{"formula": "TlHgRbCl₆", "sg": "P312", "case": "neutral Li interstitial, 27-atom host supercell", "xc": "r²SCAN", "remark": "doubtful: the moment doesn't fit the electron count, so bands are partly filled on this k-mesh", "net magnetic moment of the simulation cell (spin only) [μ_B]": 0.750, "maximum spin magnetic moment on a single atom [μ_B]": 0.082}
{"formula": "(110) CuIrHfSc surface", "sg": "F4̄3m", "case": "6.8 Å thick", "xc": "HSE", "calculated E_gap [eV]": 0.0}
{"formula": "InAl4As3Sb2", "sg": "Cm", "case": "(010) surface, 6.3 Å film", "xc": "HSE12", "ionization potential [eV]": 5.7}
{"formula": "(010) Cs₂Se surface", "sg": "Fdd2", "case": "14.4 Å thick", "xc": "GGA-PBEsol", "mean NN distance [Å]": 3.474, "height difference between the highest and lowest nuclei in the film [Å]": 12.27, "minimum interatomic distance [Å]": 3.465}
{"formula": "SnPtTe", "sg": "Pca2₁", "xc": "HSE", "calculated E_gap [eV]": 0.2}
{"formula": "ZnRu₂La₅", "sg": "Fmmm", "case": "Hf-for-La substitution (3-fold site), 1/20 substitution", "xc": "GGA-PBEsol", "cell length a [Å]": 11.08, "b [Å]": 11.04, "c [Å]": 13.49, "average distance from the dopant site to its 3 nearest neighbors [Å]": 2.704, "ΔV_atom/V_atom [%]": -1.729}
{"formula": "(100) PtCo₂Rh surface", "sg": "I4̄m2", "case": "3.7 Å thick", "xc": "r²SCAN", "total magnetic moment per atom [Bohr magnetons per atom]": 1.5}
{"formula": "Bi₂In₆Co", "sg": "P6̄2m", "xc": "HSE", "DOS within ~0.2 eV of EF [states/eV per atom]": 0.479}
{"formula": "lithium niobate-type TiMgO₃", "xc": "optB86b-vdW", "calculated maximum gap around the Fermi energy [eV]": 3.428, "calculated HOMO-LUMO gap [eV]": 3.428, "expt.": "TiMgO3 (R-3): band gap 3.7 eV (298 K)"}
{"formula": "(112̄0) Zn₄MgS₄Te surface", "sg": "R3m", "case": "3.9 Å thick", "xc": "r²SCAN", "calculated E_gap [eV]": 3.4}
{"formula": "(100) VCs₂F₄ surface", "sg": "I4/mmm", "case": "4.2 Å thick", "xc": "HSE03", "remark": "not the ground state", "maximum spin magnetic moment on a single atom [μ_B]": 2.393}
{"formula": "H₂HgNCl", "sg": "Pmma", "xc": "MACE-MPA-0+D3(BJ) (machine-learned potential)", "VRH shear modulus G [GPa]": 9.89, "E_Hill [GPa]": 27.20, "Poisson's ratio (Hill)": 0.374}